| formula | space group | system | method | remark | result | experiment |
|---|---|---|---|---|---|---|
| trigonal HfTa2O6 | P-3m1 | - | DFT (PBEsol) | - | a-axis length 3.590 angstrom; unit cell dimension c 8.215 angstrom; density 11.52 g/cc; average nearest-neighbour interatomic distance 2.125 angstrom; min. internuclear distance 2.111 angstrom | - |
| Mg5Zn2O7 | C2/m | - | DFT (PBEsol) | - | a-axis length 9.461 angstrom; length of lattice vector b 4.226 angstrom; unit cell dimension c 6.687 angstrom; density 4.570 g/cc; average nearest-neighbour interatomic distance 2.099 angstrom; cell angle beta (conventional cell) 98.04 deg | - |
| rhombohedral Ge3Si | R3m | Al_Si, on 1 of 7 sublattice sites | DFT (PBEsol) | - | a-axis length 3.975 angstrom; unit cell dimension c 19.60 angstrom; average distance from the dopant site to its 4 nearest neighbors 2.466 angstrom; relative variation of the volume per atom 0.789 % | - |
| HfZr2N3 | C2/m | O substituting for N (site 1 of 2), 5.56% O | DFT (PBEsol) | - | a-axis length 5.552 angstrom; length of lattice vector b 9.617 angstrom; unit cell dimension c 5.568 angstrom; average distance from the dopant site to its 6 nearest neighbors 2.347 angstrom; relative variation of the volume per atom 0.113 % | - |
| hexagonal MgLu | P-6m2 | - | DFT (PBEsol) | - | a-axis length 3.280 angstrom; unit cell dimension c 5.509 angstrom; density 6.447 g/cc; average nearest-neighbour interatomic distance 3.280 angstrom; min. internuclear distance 3.280 angstrom | - |
| tetragonal MgRuSn4 | I4/mcm | Ag_Mg, on 1 of 4 sublattice sites | DFT (PBE) | - | a-axis length 6.828 angstrom; unit cell dimension c 11.40 angstrom; average distance from the dopant site to its 10 nearest neighbors 2.992 angstrom; relative variation of the volume per atom -0.439 % | - |
| tetragonal Zr3HfO8 | P-4m2 | - | DFT (PBEsol) | - | a-axis length 3.578 angstrom; unit cell dimension c 10.33 angstrom | - |
| monoclinic Sc5Ta5Ge6 | Pm | - | r2SCAN meta-GGA | - | a-axis length 7.754 angstrom; length of lattice vector b 5.432 angstrom; unit cell dimension c 7.775 angstrom | - |
| orthorhombic TaW2 | Fmmm | - | DFT (PBEsol) | - | a-axis length 3.181 angstrom; length of lattice vector b 4.528 angstrom; unit cell dimension c 13.49 angstrom; density 18.75 g/cc; average nearest-neighbour interatomic distance 2.726 angstrom; min. internuclear distance 2.705 angstrom | - |
| MoSSe | P-3m1 | Br substituting for S, 1 in 8 | PBE+D3(BJ) | - | a-axis length 3.215 angstrom; unit cell dimension c 12.47 angstrom; average distance from the dopant site to its 3 nearest neighbors 2.606 angstrom; relative variation of the volume per atom 0.886 % | - |
| monoclinic Fe8Co5Ni3 | P2/m | - | DFT (PBEsol) | - | a-axis length 5.294 angstrom; length of lattice vector b 3.137 angstrom; unit cell dimension c 10.86 angstrom | - |
| monoclinic InAlSb2 | Cm | - | DFT (PBEsol) | - | a-axis length 16.63 angstrom; length of lattice vector b 4.473 angstrom; unit cell dimension c 10.67 angstrom | - |
| orthorhombic YbBiSb | Amm2 | - | DFT (PBE) | - | a-axis length 4.552 angstrom; length of lattice vector b 4.562 angstrom; unit cell dimension c 16.67 angstrom; density 9.669 g/cc; average nearest-neighbour interatomic distance 3.220 angstrom; min. internuclear distance 3.162 angstrom | - |
| trigonal MgZn3O4 | P3m1 | Ga_Zn (site 2 of 3), 1-in-12 doping, with -2% equibiaxial strain parallel to (0001) | DFT (PBEsol) | - | a-axis length 3.186 angstrom; unit cell dimension c 10.63 angstrom; average distance from the dopant site to its 4 nearest neighbors 1.887 angstrom; relative variation of the volume per atom 0.566 % | - |
| bcc Fe | Im-3m | Cr_Fe, on 1 of 32 sublattice sites | DFT (PBE) | doubtful | a-axis length 2.836 angstrom; average distance from the dopant site to its 8 nearest neighbors 2.453 angstrom; relative variation of the volume per atom 0.649 % | - |
| rhombohedral Ga4C3 | R-3m | - | DFT (PBE) | - | a-axis length 3.438 angstrom; unit cell dimension c 26.70 angstrom | - |
| trigonal W4S7Se | P3m1 | - | r2SCAN+D3(BJ) | - | a-axis length 3.184 angstrom; unit cell dimension c 24.96 angstrom | - |
| tetragonal RbCu4S3 | P4/mmm | - | DFT (PBEsol) | - | a-axis length 3.847 angstrom; unit cell dimension c 9.362 angstrom | a = 3.928, c = 9.43 Å (KCu4S3 type, single crystal, X-ray diffraction) |
| BiSbI6 | - | two-dimensional structure | DFT (PBE) | - | a-axis length 7.746 angstrom; average nearest-neighbour interatomic distance 3.068 angstrom; out-of-plane distance between the outermost atoms 3.611 angstrom; mean I–neighbor distance (2 nearest neighbors) 3.090 angstrom | - |
| tetragonal Na2La2Si3O10 | I4/mmm | F_O (site 2 of 4), doped with 10% fluorine | r2SCAN meta-GGA | - | a-axis length 3.536 angstrom; unit cell dimension c 29.53 angstrom; mean distance between the dopant and the closest atom 1.796 angstrom; relative variation of the volume per atom 1.012 % | - |
| monoclinic SiGe | P21/m | Ga_Si (next to 1 Ge and 3 Si), -1.2% (001) biaxial strain ({110} of the parent cubic lattice), 12.5% Ga-doped | DFT (PBE) | - | a-axis length 5.532 angstrom; length of lattice vector b 3.925 angstrom; unit cell dimension c 8.062 angstrom; average distance from the dopant site to its 4 nearest neighbors 2.434 angstrom; relative variation of the volume per atom 0.895 % | - |
| rhombohedral In3Al2NAs4 | R3m | - | DFT (PBEsol) | - | a-axis length 4.029 angstrom; unit cell dimension c 49.81 angstrom; density 5.066 g/cc; average nearest-neighbour interatomic distance 2.410 angstrom; min. internuclear distance 2.156 angstrom | - |
| trigonal TaNbSi2C4 | P3m1 | - | DFT (PBEsol) | - | a-axis length 3.202 angstrom; unit cell dimension c 10.96 angstrom | - |
| monoclinic Ga2AlP3 | Cm | Se_P (next to 1 Al and 3 Ga), on 1 of 15 sublattice sites | DFT (PBE) | - | a-axis length 6.768 angstrom; length of lattice vector b 11.74 angstrom; unit cell dimension c 3.906 angstrom; average distance from the dopant site to its 4 nearest neighbors 2.562 angstrom; relative variation of the volume per atom 1.095 % | - |